{"formula": "dissociation step *SiH2OH → *SiH2 + *OH on the (10-15) facet of Ru", "xc": "r²SCAN+rVV10//rev-vdW-DF2", "remark": "not checked against measurements; a bond is so stretched that an adsorbate may be little more than its pieces", "surface reaction energy ΔE, each adsorbate in its own cell [eV]": 0.02}
{"formula": "elementary step CH3C(CH3)N* + * → CH3C(CH2)N* + H* on W(110)", "xc": "RPBE//rev-vdW-DF2", "remark": "not checked against measurements", "surface reaction energy ΔE, each adsorbate in its own cell [eV]": -0.59}
{"formula": "TiN(111), with a full layer of NH in the places of the next N", "case": "reaction N-H* + N-TiCl3* → (N)2TiCl2* + HCl (later ligand exchange; following N-H* + TiCl4 → N-TiCl3* + HCl; the grafted Ti is bonded to one N and two NH of the surface), in-plane supercell area 0.93 nm²", "xc": "RPBE//r²SCAN+rVV10", "remark": "not checked against measurements", "reaction energy to the separated products [eV]": 0.23, "ΔE_rxn (adsorbed products, before desorption) [eV]": 0.42, "energy cost of desorbing the gaseous product from the surface [eV]": -0.19}
{"formula": "fragmentation of Si(CH3)2(OC(CH3)(CHC(CH3)(O))) adsorbed on Co(0001) into the surface species Si(CH3)2 and 2,4-pentanedionate", "case": "acac: acetylacetonate", "xc": "r²SCAN+rVV10//rev-vdW-DF2", "remark": "not checked against measurements; its magnetic state may differ from rev-vdW-DF2's", "surface reaction energy ΔE, each adsorbate in its own cell [eV]": 0.11}
{"formula": "amorphous Si30B8O72 (borosilicate glass, 4 B : 15 Si)", "case": "reaction Si-O + H2O → Si-OH + H-O of one molecule with one Si-O bond, 3-bond average, typical sites", "xc": "rev-vdW-DF2 on r²SCAN+rVV10 geometries", "remark": "the same calculation in r2SCAN+rVV10 missed its lab check on reaction energies; the glass is a bond-switching model", "energy of reaction from the separated gas molecule and glass, negative when energetically favored [eV]": 0.39}
{"formula": "the reaction CH3CO* → CH2CO* + H* on Ir(111) precovered with 15.5 Zn per nm²", "case": "1.03 nm² cell", "xc": "optB88-vdW//rev-vdW-DF2", "remark": "not checked against measurements", "surface reaction energy ΔE, each adsorbate in its own cell [eV]": 1.15}
{"formula": "amorphous SiO2 with 4.1 OH per nm²", "case": "reaction [C4H12NSi]* + Ru(chd)(CO)3 → [C4H12NSi]Ru(chd)(CO)2* + CO (Ru(chd)(CO)3 = tricarbonyl(1,3-cyclohexadiene)ruthenium) at a full inhibitor layer of bis(dimethylamino)dimethylsilane (bound by SiMe2(NMe2)2 + H* → SiC4H12N* + C2H7N; 2.1 per nm²), 1.45 nm² cell", "xc": "rev-vdW-DF2//r²SCAN+rVV10", "remark": "not checked against measurements; one patch of a glass that a learned potential made; the slab has a lower form", "adsorbed-product state energy with respect to the isolated reactants [eV]": 0.77}
{"formula": "Si(111) with a monolayer of H (one on each outermost Si atom)", "case": "etch step (*Si)3Si• + SF4(g) → (*Si)3SiF + SF3(g) (the dangling bond taking F from SF4), A_cell = 1.15 nm²", "xc": "HSE06-D3(BJ)//r²SCAN+rVV10 with a CCSD(T) cluster correction", "remark": "not checked against measurements; a structure isn't fully relaxed", "overall reaction energy (isolated reactants to isolated products) [eV]": -1.70}
{"formula": "the reaction CHCHCCCHO* → CCCHO* + C2H2* on Mo(321)", "xc": "rev-vdW-DF2", "remark": "not checked against measurements", "surface reaction energy ΔE, each adsorbate in its own cell [eV]": -0.75}
{"formula": "reaction H2* → 2 H* on Si-terminated tetragonal MoSi2(112) precovered with 16.9 Si per nm²", "case": "slab cell with a surface area of 1.24 nm²", "xc": "optB88-vdW//rev-vdW-DF2", "remark": "not checked against measurements; the surface itself rearranges; the layer rearranges into a lower form than its reference; the layer has a lower arrangement that the search missed", "surface reaction energy ΔE, each adsorbate in its own cell [eV]": -1.37}
{"formula": "dissociation of adsorbed Ta(CH3O)3N to adsorbed Ta(CH3O)2N and CH3O on N-terminated ε-TaN(10-11)", "xc": "r²SCAN+rVV10//rev-vdW-DF2", "remark": "this method puts whole depositions too far uphill", "surface reaction energy ΔE, each adsorbate in its own cell [eV]": -0.80}
{"formula": "reaction cyclo[CH(SiH)CHCHCHCH]* → cyclo[CH(Si)CHCHCHCH]* + H* on Si-terminated C49-TiSi2(021) (axes a < c < b)", "xc": "optB88-vdW//rev-vdW-DF2", "remark": "not checked against measurements", "surface reaction energy ΔE, each adsorbate in its own cell [eV]": -0.04}
{"formula": "elementary step CHC(C)OH* + * → CHC(C)O* + H* on Cu(111)", "xc": "optB88-vdW//rev-vdW-DF2", "remark": "not checked against measurements", "surface reaction energy ΔE, each adsorbate in its own cell [eV]": 0.75}
{"formula": "a-Al2O3 (7.2 OH/nm²)", "case": "reaction [C4H10N]* + MoO2Cl2 → Cl* + [C4H10N]MoO2Cl at a full inhibitor layer of butylamine (bound by BuNH2 + OH* → C4H10N* + H2O; 3.6 per nm²), in-plane cell area 1.11 nm²", "xc": "r²SCAN+rVV10", "remark": "not checked against measurements; one patch of a glass that a learned potential made; the separated products may be too high; the slab has a lower form", "overall reaction energy, separated reactants to separated products [eV]": -0.13}
{"formula": "a-HfO2 (6.7 OH/nm²)", "case": "reaction O-H* + Hf(MeCp)2Me(OMe) → O-Hf(MeCp)2Me* + MeOH (Hf(MeCp)2Me(OMe) = methoxo(methyl)bis(methylcyclopentadienyl)hafnium) at a full inhibitor layer of acetylacetone (enol) (bound by Hacac + OH* → C5H7O2* + H2O; 3.3 per nm²), in-plane cell area 1.19 nm²", "xc": "r²SCAN+rVV10", "remark": "not checked against measurements; a spectator ligand has slipped on or left its metal; a surface atom is drawn up, over an unknown barrier; one patch of a glass that a learned potential made", "adsorbed-product state energy with respect to the isolated reactants [eV]": 1.95, "overall reaction energy, separated reactants to separated products [eV]": 2.98}
{"formula": "4H-SiC(0001), with one OH on each top Si atom", "case": "reaction O-H* + Hf(NMe2)4 → O-Hf(NMe2)3* + HNMe2 (first ligand exchange), in-plane supercell area 0.98 nm²", "xc": "RPBE//r²SCAN+rVV10", "remark": "not checked against measurements; on the hexagonally stacked one of this polytype's two terraces; other bonds change too", "reaction energy ΔE, separated reactants → separated products [eV]": -0.40, "pre-desorption reaction energy, from separated reactants to adsorbed products [eV]": 1.36}
{"formula": "dissociation of adsorbed C2H6 into 2 adsorbed CH3 on Rh(111)", "xc": "optB88-vdW//rev-vdW-DF2", "remark": "not checked against measurements", "surface reaction energy ΔE, each adsorbate in its own cell [eV]": 0.47}
{"formula": "cleavage of cyclo[CH(SiI)CHCHCHCH]* to give C5H5* and SiI* over Si-terminated IrSi(011) (unit cell with b < a < c)", "xc": "rev-vdW-DF2", "remark": "not checked against measurements; an adsorbate has partly split", "surface reaction energy ΔE, each adsorbate in its own cell [eV]": 0.46}
{"formula": "β-ZrF4(100)", "case": "ligand transfer F* + BCl3 → Cl* + BFCl2, which hands Cl to a top Zr atom (originally bonded to 6 F; already with 2 Cl in place of as many F), 1.54 nm² cell", "xc": "r²SCAN+rVV10", "remark": "not checked against measurements; other bonds change too", "overall reaction energy, separated reactants to separated products [eV]": -0.31}
{"formula": "decomposition IrI* ⟶ Ir* + I* over Al/Ir-terminated IrAl(110)", "xc": "rev-vdW-DF2", "remark": "this method puts whole depositions too far uphill", "surface reaction energy ΔE, each adsorbate in its own cell [eV]": 0.17}
{"formula": "elementary step H2O* + I* → HI* + OH* on Ni/Si-terminated NiSi(111)", "xc": "RPBE//rev-vdW-DF2", "remark": "not checked against measurements", "surface reaction energy ΔE, each adsorbate in its own cell [eV]": 0.47}
{"formula": "reaction Al(N(CH3)2)2(dmap)* → Al(N(CH3)2)(dmap)* + N(CH3)2* on Al/Ni-terminated NiAl(110)", "case": "dmap: 1-dimethylamino-2-propoxide", "xc": "RPBE//rev-vdW-DF2", "remark": "this method puts whole depositions too far uphill", "surface reaction energy ΔE, each adsorbate in its own cell [eV]": -0.04}
{"formula": "the reaction Co(tmeda)Cl2* → Co(CH3N(CH3)CH2CHN(CH3)CH3)Cl2* + H* on Al/Co-terminated CoAl(110)", "case": "tmeda: tetramethylethylenediamine", "xc": "RPBE//rev-vdW-DF2", "remark": "this method puts whole depositions too far uphill; may include the slab's own magnetism", "surface reaction energy ΔE, each adsorbate in its own cell [eV]": -0.23}
{"formula": "the reaction Al(CH3)2Cl* → Al(CH3)Cl* + CH3* on Ni(111)", "xc": "RPBE//rev-vdW-DF2", "remark": "this method puts whole depositions too far uphill; a bond is so stretched that an adsorbate may be little more than its pieces; a pose with a barely broken bond is lower", "surface reaction energy ΔE, each adsorbate in its own cell [eV]": -0.50}
{"formula": "low-k organosilicate glass (SiCOH) with a 1:3 CH3:Si ratio (Si30C10O55H30 supercell)", "case": "reaction Si-CH3 + HF → Si-F + CH4 of one molecule with one Si-CH3 bond, attack on Si bonded to 3 O and 1 C, cleaving one typical 1.83 Å bond to C that carries 3 H and 1 Si, at 110°, 110° and 112° to that bond", "xc": "PBE0-D3(BJ) on r²SCAN+rVV10 geometries", "remark": "the same calculation in r2SCAN+rVV10 missed its lab check on reaction energies; the glass is a bond-switching model", "energy change on reaction (starting from the free gas and the empty glass, by-product lost to the gas phase, negative if energetically favoured) [eV]": -1.36}
{"formula": "ring-to-chain isomerization of adsorbed C6 on Al-terminated Al3Ta(110)", "case": "chain-C6: a chain of bare carbon atoms, ring-C6: a ring of bare carbon atoms", "xc": "r²SCAN+rVV10//rev-vdW-DF2", "remark": "not checked against measurements", "surface reaction energy ΔE, each adsorbate in its own cell [eV]": -1.06}
{"formula": "amorphous Si3N4 with 4.3 NH2 and 4.3 NH per 100 Å² of surface", "case": "reaction [C5H7O2]* + Ru(chd)(CO)3 → [C5H7O2]Ru(chd)(CO)2* + CO (Ru(chd)(CO)3 = tricarbonyl(1,3-cyclohexadiene)ruthenium) at a full inhibitor layer of acetylacetone (enol) (bound by Hacac + NH2* → C5H7O2* + NH3; 3.4 per nm²), less one molecule per cell,, in-plane cell area 1.16 nm²", "xc": "rev-vdW-DF2//r²SCAN+rVV10", "remark": "not checked against measurements; its edge-sharing tetrahedra may be unusually reactive; one patch of a glass that a learned potential made; the slab has a lower form", "adsorbed-product state energy with respect to the isolated reactants [eV]": 0.87}
{"formula": "reaction chain-C6* → CCCC* + C2* on Al-terminated θ-CuAl2(001)", "case": "chain-C6: a chain of bare carbon atoms", "xc": "r²SCAN+rVV10//rev-vdW-DF2", "remark": "not checked against measurements", "surface reaction energy ΔE, each adsorbate in its own cell [eV]": 0.27}
{"formula": "(CH3)3CN* → CH3C(CH2)(CH3)N* + H* on the Si-terminated Mo3Si(110) surface", "xc": "RPBE//rev-vdW-DF2", "remark": "not checked against measurements", "surface reaction energy ΔE, each adsorbate in its own cell [eV]": 0.46}